Calculated properties

compound	system	theory	remark	result
Lu-doped wurtzite GaN with Lu on 33.3% of cation sites	zero stress, one Ga₃₂Lu₁₆N₄₈ special quasirandom structure (SQS)	r2SCAN+rVV10	not checked against measurements	static dielectric constant in the c-plane, strain-clamped 10.44; static dielectric constant along c at fixed strain 12.94
(Mg, Zr)-codoped w-Al₀.₇₅Sc₀.₂₅N with Mg on 4.17% and Zr on 4.17% of cation sites	zero stress, one Al₃₂Sc₁₂Zr₂Mg₂N₄₈ special quasirandom structure (SQS)	HSE06	-	static dielectric constant in the c-plane, strain-clamped 9.24; static dielectric constant along c at fixed strain 12.74
wurtzite Al0.75Sc0.25N with Ga on 16.7% of the cation sites	(0001) film at -3% biaxial strain, one quasi-random Al28Sc12Ga8N48 cell	r²SCAN	not checked against measurements	static dielectric constant in the c-plane, strain-clamped 9.06; static dielectric constant along c at fixed strain 10.75
Nd-doped wurtzite GaN with Nd on 16.7% of cation sites	zero stress, one Ga₄₀Nd₈N₄₈ special quasirandom structure (SQS)	HSE06	not checked against measurements	static dielectric constant in the c-plane, strain-clamped 11.09; static dielectric constant along c at fixed strain 12.94
B-doped wurtzite GaN with B on 16.7% of cation sites	(0001) layer biaxially strained by +3%, one Ga₄₀B₈N₄₈ quasirandom cell, no configurational averaging	r2SCAN+rVV10	not checked against measurements	static dielectric constant in the c-plane, strain-clamped 11.15; static dielectric constant along c at fixed strain 11.09
Y-doped wurtzite AlN with Y on 33.3% of cation sites	(0001) layer biaxially strained by 0%, one Al₃₂Y₁₆N₄₈ quasirandom cell, no configurational averaging	r2SCAN+rVV10	not checked against measurements	static dielectric constant in the c-plane, strain-clamped 10.38; static dielectric constant along c at fixed strain 13.79
(Ca, Hf)-codoped w-AlN with Ca on 8.33% and Hf on 8.33% of cation sites	(0001) layer biaxially strained by -2%, one Al₄₀Ca₄Hf₄N₄₈ quasirandom cell, no configurational averaging	PBEsol	not checked against measurements	static dielectric constant in the c-plane, strain-clamped 9.06; static dielectric constant along c at fixed strain 11.17
(Ca, Hf)-codoped w-GaN with Ca on 16.7% and Hf on 16.7% of cation sites	(0001) layer biaxially strained by -2%, one Ga₃₂Ca₈Hf₈N₄₈ quasirandom cell, no configurational averaging	r2SCAN+rVV10	not checked against measurements	static dielectric constant in the c-plane, strain-clamped 10.75; static dielectric constant along c at fixed strain 12.51
(Sr, Si)-codoped w-AlN with Sr on 12.5% and Si on 12.5% of cation sites	zero stress, one Al₃₆Sr₆Si₆N₄₈ special quasirandom structure (SQS)	r²SCAN	-	static dielectric constant in the c-plane, strain-clamped 9.45; static dielectric constant along c at fixed strain 10.30
wurtzite Al0.75Sc0.25N with Y on 16.7% of the cation sites	stress-free, one quasi-random Al28Sc12Y8N48 cell	r²SCAN	-	static dielectric constant in the c-plane, strain-clamped 10.36; static dielectric constant along c at fixed strain 14.39
(Ca, Ti)-codoped w-GaN with Ca on 8.33% and Ti on 8.33% of cation sites	zero stress, one Ga₄₀Ca₄Ti₄N₄₈ special quasirandom structure (SQS)	HSE06	not checked against measurements	static dielectric constant in the c-plane, strain-clamped 10.34; static dielectric constant along c at fixed strain 12.77
wurtzite Al₀.₇₅Sc₀.₂₅N co-doped with Be on 4.17% of cation sites and O on 4.17% of anion sites	zero stress, one Al₃₄Sc₁₂Be₂N₄₆O₂ special quasirandom structure (SQS)	r2SCAN+rVV10	-	static dielectric constant in the c-plane, strain-clamped 8.95; static dielectric constant along c at fixed strain 12.08
(Mg, Si)-codoped w-AlN with Mg on 16.7% and Si on 16.7% of cation sites	(0001) layer biaxially strained by -2%, one Al₃₂Mg₈Si₈N₄₈ quasirandom cell, no configurational averaging	r2SCAN+rVV10	not checked against measurements	static dielectric constant in the c-plane, strain-clamped 7.76; static dielectric constant along c at fixed strain 9.07
(Zn, Zr)-codoped w-AlN with Zn on 8.33% and Zr on 8.33% of cation sites	(0001) layer biaxially strained by +2%, one Al₄₀Zn₄Zr₄N₄₈ quasirandom cell, no configurational averaging	PBEsol	not checked against measurements	static dielectric constant in the c-plane, strain-clamped 9.76; static dielectric constant along c at fixed strain 13.39
wurtzite AlN with Be on 4.17% of the cation sites and Ge on 4.17% of the cation sites	stress-free, one quasi-random Al44Be2Ge2N48 cell	HSE06	-	static dielectric constant in the c-plane, strain-clamped 7.94; static dielectric constant along c at fixed strain 9.34
Mg-doped wurtzite BeO with Mg on 25% of cation sites	zero stress, one Be₃₆Mg₁₂O₄₈ special quasirandom structure (SQS)	r2SCAN+rVV10	not checked against measurements	static dielectric constant in the c-plane, strain-clamped 7.47; static dielectric constant along c at fixed strain 9.39; basal-plane high-frequency permittivity ε_∞,11, 3 ∥ c 2.93; extraordinary component of the high-frequency dielectric tensor, E ∥ c 2.98
wurtzite GaN with Mg on 12.5% of the cation sites and Hf on 12.5% of the cation sites	stress-free, one quasi-random Ga36Mg6Hf6N48 cell	r²SCAN	not checked against measurements	static dielectric constant in the c-plane, strain-clamped 10.07; static dielectric constant along c at fixed strain 12.26
Y-doped wurtzite Al₀.₈₃Sc₀.₁₇N with Y on 12.5% of cation sites	zero stress, one Al₃₄Sc₈Y₆N₄₈ special quasirandom structure (SQS)	LDA	-	static dielectric constant in the c-plane, strain-clamped 9.95; static dielectric constant along c at fixed strain 13.44
wurtzite AlN with Sc on 8.33% of the cation sites	(0001) film at -1% biaxial strain, one quasi-random Al44Sc4N48 cell	r2SCAN+rVV10	not checked against measurements	static dielectric constant in the c-plane, strain-clamped 8.04; static dielectric constant along c at fixed strain 9.70
La-doped wurtzite Al₀.₈₃Sc₀.₁₇N with La on 8.33% of cation sites	zero stress, one Al₃₆Sc₈La₄N₄₈ special quasirandom structure (SQS)	LDA	-	static dielectric constant in the c-plane, strain-clamped 10.75; static dielectric constant along c at fixed strain 14.13
wurtzite AlN with B on 16.7% of the cation sites and Gd on 16.7% of the cation sites	stress-free, one quasi-random Al32B8Gd8N48 cell	LDA	-	static dielectric constant in the c-plane, strain-clamped 11.61; static dielectric constant along c at fixed strain 14.02
wurtzite AlN with Lu on 33.3% of the cation sites	(0001) film at -1% biaxial strain, one quasi-random Al32Lu16N48 cell	PBEsol	not checked against measurements	static dielectric constant in the c-plane, strain-clamped 9.72; static dielectric constant along c at fixed strain 12.27
wurtzite Zn0.67Mg0.33O with La on 12.5% of the cation sites and compensating vacancies on 6.25% of the cation sites	stress-free, one quasi-random Zn23Mg16La6O48 cell	r²SCAN	not checked against measurements	static dielectric constant in the c-plane, strain-clamped 10.17; static dielectric constant along c at fixed strain 12.54
wurtzite GaN with Lu on 8.33% of the cation sites	(0001) film at +2% biaxial strain, one quasi-random Ga44Lu4N48 cell	r2SCAN+rVV10	not checked against measurements	static dielectric constant in the c-plane, strain-clamped 10.45; static dielectric constant along c at fixed strain 11.64